MS0 run on Zn3PBrI2 (space group Pm), Ge_P, 1 in 4 (remark: doubtful: it includes the strain energy of another functional's geometry) finished: substitution energy = 2.19 eV
BEEF-vdW run on AlB2-type YSi2, Pt_Si, 1 in 16 finished: substitution energy = -3.20 eV
DFT-r2SCAN run on Ba2LaRuO6 (space group P-1), Lu_Ba, 1 in 6 (remark: not the ground state) finished: substitution energy = -0.26 eV
DFT-r2SCAN run on C (space group R-3m), Si_C (site 1 of 2), 1 in 64 (remark: doubtful: it includes the strain energy of another functional's geometry) finished: substitution energy = 4.07 eV
SOGGA run on CsLiHgSe2 (space group I-4m2), Co_Li, 1 in 5 (remark: doubtful) finished: substitution energy = 3.51 eV
DFT-PBEsol run on Hf2TiTaN (space group P4/mmm), Nb_Hf, 1 in 12 finished: substitution energy = 0.28 eV
DFT-r2SCAN run on fergusonite LuNbO4 (space group C2/c), Pt_Lu, 1 in 4 finished: substitution energy = 11.30 eV
DFT (LDA) run on GeSb2Se2Te2 (space group Cm), Bi_Te (next to 3 Ge and 3 Sb), 1 in 12 (remark: doubtful: it includes the strain energy of another functional's geometry) finished: substitution energy = 0.53 eV
DFT-PBEsol run on Hf3Zr2C3N2 (space group Cm), S_C (site 1 of 3), 1 in 9 finished: substitution energy = -0.07 eV
DFT-r2SCAN run on MgAl2Se4 (space group I-42m), As substituting for Se, 1 in 20 finished: substitution energy = 2.02 eV
DFT-r2SCAN run on Ba2Au3CuAs4 (space group C222), Li_Au (5-fold site), 1 in 9 finished: substitution energy = -0.60 eV
DFT-r2SCAN run on SrBi2O6 (space group P-31m), Au_Bi, 1 in 6 finished: substitution energy = 3.26 eV
DFT (LDA) run on Mo2CrMn3 (space group R-3m), W_Mo, 1 in 8 (remark: doubtful: it includes the strain energy of another functional's geometry) finished: substitution energy = 2.57 eV
SOGGA run on AuIn2 (space group Fm-3m), As substituting for Au, 1 in 8 (remark: doubtful: it includes the strain energy of another functional's geometry) finished: substitution energy = 1.00 eV
MACE-MPA-0 (machine-learned potential) run on tetragonal Pt3Al (space group P4/mbm), Rh_Pt (site 3 of 3), 1 in 24 finished: substitution energy = 0.18 eV
DFT-HSE06 run on BaSi2 (space group Pnma), Pd_Si (site 3 of 3), 1 in 16 (remark: doubtful: it includes the strain energy of another functional's geometry) finished: substitution energy = 0.61 eV
SCAN+rVV10 run on Hf3NbMo2N6 (space group R3), W_Hf (site 3 of 3), 1 in 12 (remark: doubtful: it includes the strain energy of another functional's geometry) finished: substitution energy = 2.79 eV
TM run on LuPdAs (space group P31m), Au_Pd, 1 in 9 (remark: doubtful: it includes the strain energy of another functional's geometry) finished: substitution energy = 1.16 eV
DFT-r2SCAN run on Na4MgSi2Se6 (space group C2), In_Si, 1 in 4 finished: substitution energy = 1.18 eV
r2SCAN+D3(BJ) run on Ruddlesden-Popper Ba2SnO4 (space group I4/mmm), Ru_Sn, 1 in 5 finished: substitution energy = 2.48 eV
DFT-HSE06 run on LaBS3 (space group C2/m), Zn substituting for B, 1 in 8 finished: substitution energy = 1.37 eV
optB86b-vdW run on Al6As5Sb (space group P-4m2), Sn_Al (site 3 of 3), 1 in 12 (remark: doubtful: it includes the strain energy of another functional's geometry) finished: substitution energy = 1.47 eV
DFT-HSE06 run on CuInSiSe4 (space group I-4), Al_Si, 1 in 5 finished: substitution energy = 0.04 eV
optB88-vdW run on RuSn2 (space group I4/mcm), Au_Sn, 1 in 16 (remark: doubtful: it includes the strain energy of another functional's geometry) finished: substitution energy = 0.48 eV
r2SCAN+D3(BJ)-ATM run on La2AgGa10 (space group C2/m), In_Ga (site 1 of 4), 1 in 40 (remark: doubtful: it includes the strain energy of another functional's geometry) finished: substitution energy = 0.29 eV
WC run on Mo5RuPtAl (space group Pmm2), Ni_Pt, 1 in 4 (remark: doubtful: it includes the strain energy of another functional's geometry) finished: substitution energy = 0.62 eV
DFT-r2SCAN run on PdSe2 (space group Pa-3), Ca substituting for Pd, 1 in 16 finished: substitution energy = -2.72 eV
DFT-PBEsol run on Ti2NbAl3 (space group Cmmm), In_Al (next to 4 Al, 2 Nb and 6 Ti), 1 in 18 finished: substitution energy = 0.53 eV
DFT-HSE06 run on LaPd9In2 (space group P4/mmm), Mg_In, 1 in 4 finished: substitution energy = 0.15 eV
r2SCAN+D3(BJ) run on ZrI2Cl (space group Ama2), Hf_Zr, 1 in 8 finished: substitution energy = 0.35 eV
PET-MAD-S 1.6 (machine-learned potential) run on Zr5Te6 (space group P-3m1), Sc_Zr (site 4 of 4), 1 in 15 finished: substitution energy = -0.65 eV
DFT-PBEsol run on rhombohedral perovskite KNbO3, Cd_Nb, 1 in 7 (remark: doubtful: the cell isn't fully relaxed) finished: substitution energy = 11.09 eV